Simulation summary

crystal; symmetry; method; result; measured
KGd2CuS4; Cmcm; r2SCAN shifted to the HSE06 gap; "long-wavelength limit of the optical refractive index n∞ 2.39; high-frequency dielectric constant ε∞ 5.71; real part of the complex refractive index at 589 nm 2.57; zero-frequency electronic birefringence Δn(0) 0.141; birefringence at 589 nm 0.181; direct-transition absorption onset at α = 1 × 10⁴ cm⁻¹ 2.28 eV"; -
PdHgFr₂Cl₆; No. 139; r2SCAN+rVV10 shifted to the HSE06 gap; "long-wavelength limit of the optical refractive index n∞ 2.07; high-frequency dielectric constant ε∞ 4.27; real part of the complex refractive index at 589 nm 2.29; zero-frequency electronic birefringence Δn(0) 0.143; birefringence at 589 nm 0.344; direct-transition absorption onset at α = 1 × 10⁴ cm⁻¹ 2.53 eV"; -
OsC4O4Cl2; C2/c; r2SCAN+rVV10 shifted to the HSE06 gap; "long-wavelength limit of the optical refractive index n∞ 1.87; high-frequency dielectric constant ε∞ 3.50; real part of the complex refractive index at 589 nm 1.92; zero-frequency electronic birefringence Δn(0) 0.038; birefringence at 589 nm 0.046; Abbe number (νd) 25"; -
HgRb₄F₇; No. 12; r2SCAN shifted to the HSE06 gap; "long-wavelength limit of the optical refractive index n∞ 1.60; high-frequency dielectric constant ε∞ 2.56; real part of the complex refractive index at 589 nm 1.11; zero-frequency electronic birefringence Δn(0) 0.179; birefringence at 589 nm 0.186; direct-transition absorption onset at α = 1 × 10⁴ cm⁻¹ 1.83 eV"; -
HfCu₂BaS₄; No. 23; r2SCAN shifted to the HSE06 gap; "long-wavelength limit of the optical refractive index n∞ 2.41; high-frequency dielectric constant ε∞ 5.82; real part of the complex refractive index at 589 nm 2.60; zero-frequency electronic birefringence Δn(0) 0.059; birefringence at 589 nm 0.087; direct-transition absorption onset at α = 1 × 10⁴ cm⁻¹ 2.58 eV"; -
AuK₃Br₂; No. 139; r2SCAN+rVV10 shifted to the HSE06 gap; "long-wavelength limit of the optical refractive index n∞ 1.82; high-frequency dielectric constant ε∞ 3.31; real part of the complex refractive index at 589 nm 1.90; zero-frequency electronic birefringence Δn(0) 0.025; birefringence at 589 nm 0.047; Abbe number (νd) 13"; -
LiTl2Cr3F12; C2; r2SCAN+U shifted to the HSE06 gap; "long-wavelength limit of the optical refractive index n∞ 1.61; high-frequency dielectric constant ε∞ 2.58; real part of the complex refractive index at 589 nm 1.62; zero-frequency electronic birefringence Δn(0) 0.039; birefringence at 589 nm 0.040; Abbe number (νd) 48"; -
PSe₃Cl; No. 4; r2SCAN+rVV10 shifted to the HSE06 gap; "long-wavelength limit of the optical refractive index n∞ 2.37; high-frequency dielectric constant ε∞ 5.62; real part of the complex refractive index at 589 nm 2.60; zero-frequency electronic birefringence Δn(0) 0.651; birefringence at 589 nm 0.878; direct-transition absorption onset at α = 1 × 10⁴ cm⁻¹ 2.73 eV"; -
IrNd₃O₇; No. 14; r2SCAN shifted to the HSE06 gap; "long-wavelength limit of the optical refractive index n∞ 2.34; high-frequency dielectric constant ε∞ 5.47; real part of the complex refractive index at 589 nm 2.48; zero-frequency electronic birefringence Δn(0) 0.116; birefringence at 589 nm 0.151; direct-transition absorption onset at α = 1 × 10⁴ cm⁻¹ 1.91 eV"; -
Rb2Si3B2O10; Fdd2; r2SCAN shifted to the HSE06 gap; "long-wavelength limit of the optical refractive index n∞ 1.56; high-frequency dielectric constant ε∞ 2.44; real part of the complex refractive index at 589 nm 1.57; zero-frequency electronic birefringence Δn(0) 0.003; birefringence at 589 nm 0.004; Abbe number (νd) 89"; -
Tl2SnS3; C2/m; r2SCAN+rVV10 shifted to the HSE06 gap; "long-wavelength limit of the optical refractive index n∞ 2.76; high-frequency dielectric constant ε∞ 7.64; real part of the complex refractive index at 589 nm 3.18; zero-frequency electronic birefringence Δn(0) 0.106; birefringence at 589 nm 0.204; direct-transition absorption onset at α = 1 × 10⁴ cm⁻¹ 1.67 eV"; -
C₁₃H₁₉ClO₄; No. 4; r2SCAN+rVV10 shifted to the HSE06 gap; "long-wavelength limit of the optical refractive index n∞ 1.61; high-frequency dielectric constant ε∞ 2.59; real part of the complex refractive index at 589 nm 1.62; zero-frequency electronic birefringence Δn(0) 0.058; birefringence at 589 nm 0.065; Abbe number (νd) 58"; -
λ-MnO₂; -; r2SCAN+U shifted to the HSE06 gap; "long-wavelength limit of the optical refractive index n∞ 2.47; high-frequency dielectric constant ε∞ 6.12; real part of the complex refractive index at 589 nm 2.65; Abbe number (νd) 11; direct-transition absorption onset at α = 1 × 10⁴ cm⁻¹ 3.32 eV; calculated E_onset − Eg 0.20 eV"; MnO2 (pyrolusite, P42/mnm): refractive index = 2.4 (at 589 nm)
AlPbCl₅; No. 15; r2SCAN shifted to the HSE06 gap + spin-orbit coupling; "long-wavelength limit of the optical refractive index n∞ 1.81; high-frequency dielectric constant ε∞ 3.28; real part of the complex refractive index at 589 nm 1.88; zero-frequency electronic birefringence Δn(0) 0.151; birefringence at 589 nm 0.219; Abbe number (νd) 13"; -
beta-As₂Te₃; -; r2SCAN+rVV10 shifted to the HSE06 gap; "long-wavelength limit of the optical refractive index n∞ 6.92; high-frequency dielectric constant ε∞ 48.0; real part of the complex refractive index at 589 nm 5.40; zero-frequency electronic birefringence Δn(0) 0.729; birefringence at 589 nm 1.001; direct-transition absorption onset at α = 1 × 10⁴ cm⁻¹ 0.64 eV"; As2Te3 (phase not stated): refractive index = 3.8 (film, wavelength 1-8 um)
PaHgCl₄; No. 74; r2SCAN+rVV10 shifted to the HSE06 gap; "long-wavelength limit of the optical refractive index n∞ 1.85; high-frequency dielectric constant ε∞ 3.42; real part of the complex refractive index at 589 nm 1.91; zero-frequency electronic birefringence Δn(0) 0.051; birefringence at 589 nm 0.063; direct-transition absorption onset at α = 1 × 10⁴ cm⁻¹ 2.85 eV"; -